Within r2SCAN, the complex formed by a silicon antisite on the carbon site and vanadium on the silicon site in 4H-carborundum (P63mc) (4H polytype, charge +3, Cs symmetry) is found to have a length of the shortest Si–C bond at the defect center of 1.765 Å and a net μ_spin of 0 Bohr magnetons.